Simulation summary

formula & symmetry & case & method & result \\
\hline
Pb$_3$SnMgTe$_5$ & R3m, no. 160 & uniaxially strained by -1% along [11$\bar{2}$0] & vdW-DF2 & mean electron mass 0.15 electron masses \\
Rb$_3$NbO$_4$ & I$\bar{4}$2m, no. 121 & (100)-plane biaxial strain: +3% & vdW-DF-C09 & hole mass (harmonic mean over directions) 3.572 m_e; energy relative to the unstrained cell 4.232 meV/atom; mean in-plane stress, positive in tension 0.936 GPa \\
AgNi & P4/mmm, no. 123 & - & v2-sregTM & net moment 0.17 μB per atom \\
SrPd$_2$SnP & I4mm, no. 107 & (001)-plane biaxial strain: +2.4% & LDA (VWN) & density of states within about 0.2 eV of the Fermi level 0.429 states/eV per atom \\